First-principles data

Q: What does mBEEF give for In substituting for Au in YAu2 [I4/mmm] (1 in 18) (remark: doubtful: it includes the strain energy of another functional's geometry)?
A: The substitution energy E_sub is 0.9 eV.

Task: estimate the PBEsol result for Pb substituting for Sn in Ti5Sn3 [P63/mcm] (1 in 12).
Answer: substitution energy E_sub 0.9 eV

Task: estimate the r2SCAN result for NaPSe3(100) surface [P-1] (slab thickness = 17.6 Å).
Answer: VBM depth below vacuum 5.8 eV

Q: What does r²SCAN+SOC give for TiRh8(110) surface [I4/mmm] (slab thickness = 22.8 Å)?
A: The density of states N(E) averaged over approximately E_F ± 0.2 eV is 1.243 states/eV per atom.

Q: What does HISS give for a neutral Ti vacancy in TiRhPdCu [Pmmm] (32-atom cell)?
A: The density of states N(E) averaged over approximately E_F ± 0.4 eV is 0.250 states/eV per atom.

Task: estimate the HSE06+D3(BJ) result for TaW2S3Se3 [Cm].
Answer: calculated band gap E_g 0.0 eV

Task: estimate the PET-OMat-S (machine-learned potential) result for the point defect Mn_{Ru} in OsRuP4 [P2/m] (1 out of 8).
Answer: substitution energy E_sub 0.5 eV

Q: What does HSE06 give for ordered Mg0.25Cd0.25Hg0.5Se [I-42m]?
A: The formation energy from the elements is -0.7 eV/atom.

Q: What does PBEsol give for NbNi2Al5(100) surface [I4/mmm] (slab thickness = 3.9 Å)?
A: The specific surface energy is 2.0 J m⁻².

Task: estimate the r2SCAN result for LaSc3Lu4S12 [Pm].
Answer: volume 22 A^3/atom

Task: estimate the rVV10 result for URh2Ge2(100) surface [P4/nmm] (slab thickness = 8.3 Å) (remark: not the ground state; doubtful: it includes the strain energy of another functional's geometry).
Answer: specific surface energy 1.3 J m⁻²

Q: What does HSE06 give for TiNb(110) surface [I4/mmm] (slab thickness = 11.4 Å)?
A: The WF is 3.4 eV.

Task: estimate the HSE06 result for the point defect Sc_{Ti} in Zr3TiWSi3 [P-6c2] (1 out of 4).
Answer: density of states N(E) averaged over approximately E_F ± 0.4 eV 0.446 states/eV per atom

Task: estimate the PBEsol result for ScFeC2(100) surface [P4/nmm] (slab thickness = 8.3 Å).
Answer: density of states N(E) averaged over approximately E_F ± 0.2 eV 0.553 states/eV per atom, spin polarization near the Fermi level -53.96 % and maximum site-projected spin moment 1.897 μ_B

Q: What does PBEsol give for V substituting for Ge (site 2 of 2) in 4H-Ge [P63/mmc] (1 in 32) (remark: doubtful: the moment doesn't fit the electron count, so bands are partly filled on this k-mesh)?
A: The net magnetic moment of the simulation cell (spin only) is 1.443 μ_B and the maximum site-projected spin moment is 1.410 μ_B.

Task: estimate the r2SCAN result for the point defect V_{B}× in LiCa4B3N6 [Im-3m] (28-atom supercell).
Answer: average nearest-neighbor outward relaxation at the defect site -0.627 Å and max. displacement of host atoms 0.627 Å